We ran r2SCANh on tetragonal La₅Si₃ in I4/mcm and found that its formation energy per atom is -0.71 eV per atom.
When tetragonal Nb₅Ge₃ is calculated with rVV10, the formation energy per atom is -0.41 eV per atom.
Experiment gives YH2 (Fm-3m) a formation enthalpy of -221.8 kJ/mol (cubic, 298 K). We ran SCAN on δ-YH₂ in Fm3̄m and found that its formation energy per atom is -0.81 eV per atom.
When β-HfB₂O₅ is calculated with DFT-r2SCAN, the formation energy per atom is -3.04 eV per atom.
Measurements on CsBr (Pm-3m) find a formation enthalpy of -395 kJ/mol (298 K). When B2 CsBr is calculated with rVV10, the formation energy per atom is -1.86 eV per atom.
When monoclinic CsInTe₂ in C2/c is calculated with PBE0, the formation energy per atom is -0.91 eV per atom.
When Pd2TiIn in Fm-3m is calculated with BLYP, the formation energy per atom is -0.50 eV per atom.
As measured, PbB4O7 (Pmn21) has a formation enthalpy of -2858 kJ/mol (298 K). We ran vdW-DF-cx on orthorhombic PbB₄O₇ in Pmn2₁ and found that its formation energy per atom is -2.35 eV per atom.
When Cu3CdTi4O12 in Im-3 is calculated with B3LYP, the formation energy per atom is -2.32 eV per atom.
When Tl3PS4 in Pnma is calculated with DFT-r2SCAN, the formation energy per atom is -0.53 eV per atom.
We ran vdW-DF-cx on perovskite GdScO₃ and found that its formation energy per atom is -3.68 eV per atom.
When Zn3P2 (P42/nmc) is measured, the formation enthalpy is -165.3 kJ/mol (298 K). We ran PBE+D3 on tetragonal Zn₃P₂ and found that its formation energy per atom is -0.16 eV per atom.
In experiments on Ga2Se3 (phase not stated), the formation enthalpy is -406 kJ/mol (298 K, emf cell). When beta-Ga2Se3 in Cc is calculated with MS2, the formation energy per atom is -0.59 eV per atom.
We ran HSE06+D3 on RbCu2VS4 in Ama2 and found that its formation energy per atom is -0.89 eV per atom.
When CaB6 (Pm-3m) is measured, the formation enthalpy is -28.6 kcal/mol (298 K). We ran DFT (LDA) on cubic CaB₆ in Pm3̄m and found that its formation energy per atom is -0.41 eV per atom.
When ZrC (Fm-3m) is measured, the formation enthalpy is -47.8 kcal/mol, or -1.04 eV/atom. When rock-salt ZrC in Fm-3m is calculated with RPBE, the formation energy per atom is -0.82 eV per atom.